DFT results

compound, symmetry, case, functional, result
Ti2W3, R-3m, -, DFT (LDA), density of states within about 0.2 eV of the Fermi level 1.105 states/eV per atom
Eu2Cu2SiGe, P-6m2, on the lattice of Ca2Cu2SiGe, PBEsol+U, density of states within about 0.2 eV of the Fermi level 0.949 states/eV per atom; spin polarisation near the Fermi level -20.64 %; largest spin moment on one atom 6.701 μB
CdRu2Al3, P4/mmm, -, DFT-HSE06, density of states within about 0.2 eV of the Fermi level 0.203 states/eV per atom; shear modulus (Hill average) 78.16 GPa; Young's modulus (Hill average) 193.1 GPa; elastic constant C11 302.5 GPa; elastic constant C12 91.70 GPa; elastic constant C13 77.00 GPa
NbAu3, P4/nmm, -, DFT-HSE06, density of states within about 0.2 eV of the Fermi level 0.494 states/eV per atom
CrFe2ZnN, P4/mmm, -, r²SCAN+SOC, "density of states within about 0.2 eV of the Fermi level 0.770 states/eV per atom; largest spin moment on one atom 2.316 μB; largest orbital moment on one atom, in size 0.052 μB"
PtAgGa6, P-6m2, -, DFT-PBEsol, density of states within about 0.2 eV of the Fermi level 0.362 states/eV per atom
Sc2ZrZn6, P6/mmm, -, WC, density of states within about 0.2 eV of the Fermi level 0.768 states/eV per atom
LaNiZnGe2, I-4m2, same cell size and shape as LaPdZnGe2, SCAN+rVV10, density of states within about 0.2 eV of the Fermi level 0.296 states/eV per atom